| Compound | Symmetry | Case | Method | Remark | Result |
|---|---|---|---|---|---|
| hafnium titanium nitride Hf₃TiN | C2/m | dilute-limit Nb incorporation | r²SCAN | - | solution energy of Nb relative to its pure element 0.13 eV; solution enthalpy ΔH_sol of Nb at the solid solubility limit 0.13 eV; volume change per Nb solute atom -3.3 Å^3 |
| (221) intermetallic VCuAl₂ surface | P4/mmm | - | r2SCAN+rVV10 | - | electron work function 4.23 eV |
| indium titanium oxide In₂Ti₂O₇ | C2/m | - | HSE | - | magnetic moment 0.00 μB per atom |
| ruthenium silicide Ru₂Si₃ | Pbcn | Li interstitial defect | r²SCAN | - | change in cell volume induced by one extra lithium atom 6.9 Å^3; Li-induced change in net cell magnetic moment (one atom added) 0.00 μ_B |
| scandium rhodium telluride Sc₆RhTe₂ | P-62m | - | r2SCAN+rVV10 | the magnetic order is undecided | magnetic moment 0.10 μB per atom |
| LiTlTi4(PO4)6 | R-3 | gap: HSE06, wavelength: 589, thickness: 500 | r2SCAN with independent particles and HSE06's gap, at 589 nm | - | real part of the refractive index at 589 nm (provided the direct gap exceeds the photon energy) 1.94; refractive-index anisotropy Δn at 589 nm (when below the direct energy gap) 0.044 |
| Cl₃La₃O₇Si₂ | P2₁ | - | DD-r2SCANH with spin-orbit coupling | - | theoretical energy band gap 7.80 eV |
| Cu₁₆Ga₁₅MnS₈Se₂₄ | P1 | - | r²SCAN | - | heat of formation -0.60 eV atom⁻¹ |